Simulation summary

| formula | space group | system | theory | work function [eV] |
|---|---|---|---|---|
| hexagonal intermetallic SrPd5(20-21) slab | P6/mmm, no. 191 | - | DFT-r2SCAN | 4.0 |
| orthorhombic HfZnSi (hafnium zinc silicide) | Pnma, no. 62 | (011) surface | DFT-r2SCAN | 4.6 |
| TaPt2S4 | C2/m | (001) surface | r2SCAN+rVV10 | 4.7 |
| orthorhombic intermetallic YNi4Ru(100) slab | Cmmm, no. 65 | - | DFT-r2SCAN | 4.2 |
| orthorhombic CuAsSe2(010) slab | Cmc2_1, no. 36 | - | r2SCAN+rVV10 | 4.5 |
| tetragonal SrPd2As2 (strontium palladium arsenide) | I4/mmm, no. 139 | (105) surface | DFT-r2SCAN | 3.3 |
| orthorhombic Fe3B(011) slab | Pnma, no. 62 | - | DFT-r2SCAN | 4.2 |
| ThGa3 | P63/mmc | (20-21) surface | DFT-r2SCAN | 4.0 |
| tetragonal intermetallic MgPd2Zn(112) slab | I4/mmm, no. 139 | - | DFT-r2SCAN | 4.3 |
| Hg3Al2C | P63/mmc | (10-12) surface | DFT-r2SCAN | 3.9 |
| trigonal Ta2C (tantalum carbide) | P-3m1, no. 164 | (10-10) surface | DFT-PBEsol | 4.3 |
| rhombohedral Tm2Rh3Ge (thulium rhodium germanide) | R-3m, no. 166 | (21-31) surface | DFT-r2SCAN | 3.5 |
| orthorhombic MgPtSi (magnesium platinum silicide) | Pnma, no. 62 | (100) surface | DFT-r2SCAN | 3.3 |
| TiMo2Au | P42/mmc | (112) surface | DFT-r2SCAN | 4.2 |
| HoScB4 | P6/mmm | (11-23) surface | DFT-r2SCAN | 3.3 |
| tetragonal PrSi2 (praseodymium silicide) | I4_1/amd, no. 141 | (105) surface | DFT-r2SCAN | 3.7 |